Simulation summary

1. gaseous Pb(OH)3, name: trihydroxolead: binary-encounter-Bethe (BEB) theory on G0W0 levels//ωB97X-D3(BJ) (remark: this method missed its lab check; too low, as an outer core shell is left out) peak total electron-impact ionization cross section 10.2 Å²
2. the gas-phase ligand exchange SnH(CH3)3 + SiH4 → SnH2(CH3)2 + SiH3CH3: ωB97M-V//ωB97X-D3(BJ) (remark: not checked against measurements) reaction enthalpy at 298 K -17.5 kJ/mol, Gibbs energy of reaction at 100 °C and 1 bar -21.9 kJ/mol, Gibbs energy of reaction at 200 °C and 1 bar -23.4 kJ/mol, Gibbs energy of reaction at 300 °C and 1 bar -25.0 kJ/mol, Gibbs energy of reaction at 400 °C and 1 bar -26.7 kJ/mol
3. amorphous In-Ga-Zn oxide (In:Ga:Zn = 1:2:1), O atom (neighbours Ga at 1.84 Å (which has 4 O), Ga at 1.88 Å (5 O), Zn at 2.03 Å (4 O)), defect-free, quenched sample 5, 1 eV broadening, energy scale calibrated to ZnO's measured peak: r²SCAN with half a core hole (remark: such values missed their lab check; a learned potential made the glass) onset of the O K-edge absorption (where the cross-section reaches 0.25 Mb) 532.55 eV, centroid of the O K-edge absorption (over 528 to 548 eV) 538.95 eV, peak energy of the O K-edge absorption (1st of 2 peaks) 536.4 eV, peak energy of the O K-edge absorption (2nd of 2 peaks) 544.7 eV
4. Al replacing Si at the (101) twin boundary in C54-phase TiSi2, substituting for Si 2.0 Å from the boundary plane, one solute atom per 0.80 nm², with a the shortest axis and c the longest: DFT (r2SCAN) (remark: not checked against measurements) segregation energy from a substitutional site in bulk TiSi2 (negative if bound) -0.19 eV
5. one ruthenium atom incorporated on the silicon sublattice of Ti5Si3 at 5.1 Å below the Si/Ti-terminated (0001) face: BEEF-vdW on rescaled rev-vdW-DF2 geometries (remark: the same calculation in rev-vdW-DF2 missed its lab check on pure metals; run without spin, though it may be magnetic) substitution energy (Ru taken from solid Ru, Si returned to solid Si) 1.68 eV
6. an O vacancy with added F near the interface of SiO2 on the polar faces of 4H-SiC, 3.1 Å into the amorphous SiO2 from interface 1, the Si face, (0001), of 4H-SiC against SiO2: DFT (r2SCAN) (remark: one site in one model; not checked against measurements) binding energy (positive if bound) relative to interstitial F 3.2 Å into the amorphous SiO2 (Fermi level at the VBM of 4H-SiC) 5.26 eV, binding energy (positive if bound) relative to interstitial F 3.2 Å into the amorphous SiO2 (Fermi level at mid-gap of 4H-SiC) 2.98 eV, binding energy (positive if bound) relative to interstitial F 3.2 Å into the amorphous SiO2 (Fermi level at the CBM of 4H-SiC) 0.98 eV
7. CH2CHCH2* → CH2CHCH* + H*, Al/Cu-terminated θ-CuAl2(101): rev-vdW-DF2 C-H distance in the transition state (breaking bond) 1.54 Å, magnitude of the transition state's imaginary frequency (rigid slab) 1064 cm-1, net Bader charge on the adsorbate in the transition state -1.34 e, zero-point correction to the forward barrier -0.19 eV
8. Y2O3 in non-crystalline form, one triplet O2 molecule, at one cell's lowest site, centred 2.05 Å from the nearest atom of the undisturbed glass, closest contact O to O 2.58 Å, at rest: r²SCAN+rVV10 (remark: a learned potential made the glass; bonds of the glass change; the search can miss sites where the gas takes an electron or reacts; the gas is partly an ion, which semilocal DFT favours) harmonic wavenumber of the guest with the glass held still (highest mode) 1320 cm-1, harmonic wavenumber of the guest with the glass held still (2nd highest mode) 240 cm-1, harmonic wavenumber of the guest with the glass held still (3rd highest mode) 190 cm-1, harmonic wavenumber of the guest with the glass held still (4th highest mode) 180 cm-1, harmonic wavenumber of the guest with the glass held still (5th highest mode) 150 cm-1, harmonic wavenumber of the guest with the glass held still (6th highest mode) 120 cm-1
9. Al3Ni (space group Pnma, #62), cementite-type structure, axes c < a < b, in tension along [010], other stresses relaxed: DFT (r2SCAN) (remark: past the first instability in r2SCAN) transverse strain (perpendicular to the load and to [100], at 12.5% tensile strain) 0.7 %, transverse strain (perpendicular to the load and to [100], at 13.5% tensile strain) 0.9 %, transverse strain (perpendicular to the load and to [100], at 15% tensile strain) 1.3 %, transverse strain (perpendicular to the load and to [100], at 17.5% tensile strain) 2.3 %
10. La,H-codoped polar orthorhombic Hf0.5Zr0.5O2 (Pca2₁) with La on 6.25% of cation sites and H on 3.12% of anion sites, stress-free, one quasi-random Hf15Zr15La2O62H2 cell, uniform polarization reversal through the tetragonal structure: DFT (r2SCAN) (remark: not checked against measurements) switching barrier 64.2 meV per formula unit, energy of the reversed state relative to the start, with the dopants left in place 37.6 meV per formula unit, spontaneous polarization (half the charge switched along c) 46.4 μC/cm²
11. bare Ge(100), with buckled dimers (p(2×2)), band of the antisymmetric C-H stretch of CH3 bonded to C (7 modes per cell) at the reacting site after the step Hf(NEtMe)4 → Hf(NEtMe)3* + NEtMe*, 1.3 nm² cell: DFT (PBEsol) (remark: another conformer than in r2SCAN+rVV10; the product may have lower forms) harmonic wavenumber (intensity-weighted mean) 3021 cm-1
12. amorphous oxide of Ga and Zn in the atomic ratio 1:5, O atom (bonded to 1 Ga and 3 Zn; 3.39 Å from the defect) at interstitial H (charge +1; as a hydroxyl; nearest metals Zn at 2.4 Å, Zn at 2.6 Å, Zn at 3.1 Å, Ga at 3.1 Å and Zn at 3.1 Å): DFT (r2SCAN) (remark: not checked against measurements; a learned potential made the glass; without the cell's charged background, about 0.2 eV higher per unit of positive charge; with the core hole its sign may differ) initial-state O 1s binding-energy shift (relative to its element's mean in the defect-free film) -0.05 eV, initial-state O 1s binding-energy shift (relative to the same atom without the defect) 0.03 eV
13. acidic hydrolysis of Ge(OH)3-OSiH3 (model cluster for the oxide of SiGe) at its Ge–O bond using H3O⁺ in aqueous medium, 6 further explicit waters, etchant at 1 mol/L, an alternative to the lowest path found, associative path: LC-ωPBE-D3(BJ)/SMD//B3LYP-D4 (remark: this method missed its lab check; probably too high, as the hydronium must stay beside the bond) Gibbs energy barrier at 25 °C (largest rise from the reactants or any minimum reached first) 53.2 kJ/mol
14. HCOO adsorbed on the Ru(10-15) surface precovered with 5.9 × 10^14 C2H5/cm², 1.35 nm² cell: rev-vdW-DF2 (remark: the layer rearranges into a higher form than its reference, and a lower one may exist; the layer has a lower arrangement that the search missed; the search may have missed a lower arrangement of the layer) shortest bond from adsorbate O to surface Ru 2.08 Å, longest O-C bond length within the adsorbate 1.27 Å, C-H bond length within the adsorbate 1.11 Å
15. near-interface V_O–H defect in the HfO2/GaN(0001) stack, 0.8 Å into the amorphous HfO2 from interface 1, the Ga face, (0001), of GaN against HfO2: hybrid DFT (HSE06) (remark: one site in one model; this method missed its lab check) isotropic Hf-177 hyperfine coupling of the atom with the most spin (charge state 0) 38.7 MHz
16. gaseous Ni(NH3), name: amminenickel: ωB97M-V//ωB97X-D3(BJ) (remark: a ground state's spin is unsure; spin-contaminated) Ni 4s share of the orbital emptied by vertical ionization 84 %, Ni 3d share of the orbital emptied by vertical ionization 5 %, share of the orbital emptied by vertical ionization that lies outside the free atoms' occupied shells 5 %, root-mean-square radius of the orbital emptied by vertical ionization 2.0 Å
17. wet-etch step in which aqueous H2PO4⁻ breaks the Mo-O bond of the MoO3 cluster model MoO2(OH)-OMoO2OH, 3 further explicit waters, etchant at 1 mol/L, a path on which the metal first binds the new group: ωB97M-V/SMD//B3LYP-D4 (remark: this method missed its lab check; includes the metal's uptake of water; the metal may hold too few waters; forms with a further bridge, which can be much lower, were left out) Gibbs energy of the first intermediate relative to the separated reactants (with the bond whole and a new group other than water on the metal, 25 °C) -38.4 kJ/mol, Gibbs energy of the second transition state relative to the separated reactants (H transfer, 25 °C) -6.7 kJ/mol, Gibbs energy of the second intermediate relative to the separated reactants (with the bond whole and a new group other than water on the metal, 25 °C) -32.3 kJ/mol, Gibbs energy of the third transition state relative to the separated reactants (Mo-O breaks, 25 °C) -8.4 kJ/mol
18. Mg,W-codoped polar orthorhombic HfO2 (Pca2₁) with 6.25% Mg and 6.25% W on the cation sites, stress-free, one quasi-random Hf28Mg2W2O64 cell: r²SCAN+rVV10 mean Bader charge of Mg 1.78 e, mean Bader charge of Hf 2.73 e, mean Bader charge of W 3.14 e, mean Bader charge of O -1.35 e
19. monoclinic Ga2O3, Zn interstitial defect (Zn_i), charge +2, no free-carrier scattering, averaged over directions: HSE06 (partly with r²SCAN force constants) + T-matrix and Boltzmann transport (remark: the same calculation in r2SCAN missed its lab check on dopants that give free carriers; the defect's scattering is probably a little low) threshold defect concentration (lowering the lattice thermal conductivity at 300 K by 10%) 2.3e+19 cm⁻³, threshold defect concentration (lowering the lattice thermal conductivity at 300 K by 50%) 4.1e+20 cm⁻³
20. amorphous SiO2 surface carrying 4.1 × 10¹⁴ OH/cm², band of the bend of OH bonded to Si (the 2nd highest in wavenumber of 3 such; one mode per cell) at the reacting site before the step O-H* + SiMe3(NC4H8) → O-SiMe2(NC4H8)* + CH4, 1.5 nm² cell: r²SCAN+rVV10 (remark: not checked against measurements; one small patch, and a learned potential made the glass) infrared intensity (per cell, field normal to the surface) 13 km/mol
21. reaction AlH(N(CH3)2)* → AlH* + N(CH3)2* on Al-terminated D023-ZrAl3(110): harmonic transition-state theory on optB88-vdW//rev-vdW-DF2 (remark: the same calculation in rev-vdW-DF2 missed its lab check on barriers) log10 of the forward rate constant in s⁻¹ (200 °C) 5.4, log10 of the forward rate constant in s⁻¹ (300 °C) 6.9, log10 of the forward rate constant in s⁻¹ (400 °C) 7.9, log10 of the backward rate constant in s⁻¹ (300 °C, per site at unit coverages) 6.5
22. bare monoclinic HfO2(001), surface Hf atom (bonded to 4 O, and to Cl of the adsorbate; 0.8 Å below the adsorbate-free surface's top heavy atom) beside reacted Cl2 (split into Cl (on Hf) and Cl (on O)), coverage 0.95 per nm²: r²SCAN ΔSCF on r²SCAN+rVV10 geometries (remark: its lab check passed, but had no case like this; the surface is metastable, as it has a lower form; its calibration, in a metal, may not carry over; other products may be lower; less sure for a transition metal in a compound) core-level Hf 4f7/2 binding energy (from the vacuum level of the adsorbate-free surface, calibrated to one measured line) 22.06 eV
23. the gas-phase dissociative electron attachment e⁻ + InMe2(iPr-amd) → InMe(iPr-amd) + CH3⁻, iPr-amd: N,N'-diisopropylacetamidinato: PBE0-D3(BJ)//ωB97X-D3(BJ) (remark: not checked against measurements) thermochemical threshold energy at 0 K 2.78 eV
24. CO2/GaAs(110) adsorption system with a bare substrate, coverage 0.74 per nm², intact: r²SCAN+rVV10 shortest nonbonded distance from adsorbate O to surface Ga 2.68 Å, largest change in C-O bond length on adsorption 0.007 Å